Calculated properties

We ran r²SCAN on the (001) surface plane of Ba5Ru2O9(O2) [C2/c] (outermost layer a half-occupied layer of O, subsurface Ba and O) and found that its out-of-plane displacement of outer oxygen atoms (positive away from the slab centre) is -0.01 Å. We ran r²SCAN+rVV10 on the (001) Y5PTe5 surface [C2/m] (outermost layer Te, subsurface Te and Y) and found that its workfunction is 5.11 eV. When the (100) Fe(BF4)2 surface [C2/m] (outermost layer a half-occupied layer of F, subsurface B, a half-occupied layer of F and 2 F) is calculated with r²SCAN+U+rVV10, the calculated electronic band gap of the surface is 3.56 eV. We ran DD-RSH-CAM on a Br vacancy (VBr) in Hg2As3Br [C2/c] and found that its E(+/0) - E_VBM is 1.45 eV and its E_CBM - E(+/0) is 0.01 eV.